Calculated properties

## SnSi4Ge5 (I-4m2), Al substituting for Si (site 1 of 2), 1 in 12
PBE results
substitution energy: 0.1 eV

## Sc3InN4 (C2/m), Sn substituting for In, 1 in 6
r2SCAN results
substitution energy: 0.8 eV

## Ga3AlP2As2 (P1), Pb substituting for Al, 1 in 4
r2SCAN results
substitution energy: 2.6 eV

## ordered Ta0.5Nb0.5P (#44), point defect S_P (next to 4 Nb and 2 Ta), 1 in 18
PET-OMat-S+D3(BJ) (machine-learned potential) results
substitution energy: -0.4 eV

## Al2As6Ga5P (#8), point defect Te_As (site 5 of 6), 1 in 18
PBEsol results
remark: doubtful
substitution energy: 1.0 eV

## ordered Mg0.5Zn0.5O (#115), point defect Mn_Zn, 1 in 8
LDA results
remark: doubtful
substitution energy: 1.1 eV

## ordered In0.5Ga0.5AlO3 (#146), point defect Sn_Ga, 1 in 4
PW91 results
remark: doubtful: it includes the strain energy of another functional's geometry
substitution energy: 2.8 eV

## fluorite-type strontium chloride (#225), point defect Lu_Sr, 1 in 16
PBE results
substitution energy: 3.8 eV

## Pt4GeSi3 (Pm), Co substituting for Pt (site 3 of 4), 1 in 16
r2SCAN+rVV10 results
remark: doubtful: it includes the strain energy of another functional's geometry
substitution energy: 0.4 eV

## KBi2 (Fd-3m), Sb substituting for Bi, 1 in 16
r2SCAN results
substitution energy: 0.0 eV

## tungsten sulfoselenide (#156), point defect Ta_W (next to 6 S), 1 in 12
PET-OMat-S+D3(BJ) (machine-learned potential) results
substitution energy: -1.0 eV

## Ge7Si3 (Cm), P substituting for Si (site 1 of 3), 1 in 9
PBEsol results
substitution energy: 0.5 eV

## theta-Al2Cu (I4/mcm), Li substituting for Cu, 1 in 8
rVV10 results
remark: doubtful: it includes the strain energy of another functional's geometry
substitution energy: 0.4 eV

## InGa2Al3P6 (indium gallium aluminum phosphide) (#6), point defect Si_Ga (site 2 of 2), 1 in 4
PET-OMAD-S (machine-learned potential) results
substitution energy: 0.6 eV

## HfZrSnSe6 (hafnium zirconium tin selenide) (#156), point defect Br_Se (site 1 of 6), 1 in 24
SevenNet-l3i5+D3(BJ) (machine-learned potential) results
substitution energy: -0.9 eV

## γ-germanium nitride, point defect S_N, 1 in 16
LDA results
substitution energy: 3.0 eV

## Ge3Si2Sn (#1), point defect Ga_Sn (site 2 of 2), 1 in 4
PBEsol results
substitution energy: -0.2 eV

## L12 yttrium trialuminide, point defect Pb_Al, 1 in 24
PBE results
substitution energy: 0.9 eV

## KNaMg2As2 (Pmm2), S substituting for As (site 2 of 2), under -1.5% of biaxial strain in the (100) plane, 1 in 8
WC results
remark: doubtful: it includes the strain energy of another functional's geometry
substitution energy: -0.4 eV

## Ge3Si7 (Cm), Sb substituting for Ge (site 1 of 3), 1 in 9
PBE results
substitution energy: 0.9 eV

## intermetallic PtInGa (#216), point defect Zn_In, 1 in 8
PET-OMAD-S (machine-learned potential) results
substitution energy: 0.2 eV

## ordered Hf0.25Ti0.75O2 (#65), vanadium atom occupying a titanium lattice site (site 1 of 2), 1 in 6
PBE results
substitution energy: 2.4 eV

## CaPbMo2O8 (I-4), V substituting for Mo (site 1 of 2), 1 in 4
optB88-vdW results
remark: doubtful: it includes the strain energy of another functional's geometry
substitution energy: 0.5 eV

## Sn3PbTe4 (Pm-3m), P substituting for Te (next to 6 Sn), 1 in 16
PET-OMAD-S (machine-learned potential) results
substitution energy: 1.0 eV

## KLaTi2O6 (Amm2), Bi substituting for La, 1 in 4
PBEsol results
remark: doubtful: the cells may differ in a second way, such as a distortion that only some of them made, so their differences needn't come from the stated change
substitution energy: 6.4 eV

## Hf2VTiSi4 (hafnium vanadium titanium silicide) (#6), point defect Mo_V, 1 in 4
r2SCAN results
remark: doubtful: it includes the strain energy of another functional's geometry
substitution energy: 0.2 eV

## AlAs2In5P4 (#156), point defect Sn_As (next to 4 In), 1 in 8
PET-OMat-S (machine-learned potential) results
substitution energy: 1.3 eV

## CdZnSe2 (P63mc), P substituting for Se (next to 1 Cd and 3 Zn), under -1.5% of biaxial strain in the (0001) plane (on the ordered crystal's own axes), 1 in 16
PET-OMat-S (machine-learned potential) results
substitution energy: 1.3 eV

## half-Heusler BiCuMg, point defect Sn_Bi, 1 in 8
PET-OMat-S (machine-learned potential) results
substitution energy: -0.3 eV

## In3Al2P4As (Cm), Hg substituting for In (site 2 of 3), 1 in 9
PBEsol results
substitution energy: 1.3 eV

## calcium orthogermanate (#14), point defect Cl_O (site 2 of 4), 1 in 16
PBE results
remark: doubtful: it includes the strain energy of another functional's geometry
substitution energy: 3.2 eV

## ZrPt3Si4 (Pm), Ta substituting for Zr, under -3% of biaxial strain in the (001) plane (on the ordered crystal's own axes), 1 in 4
PBEsol results
substitution energy: 0.2 eV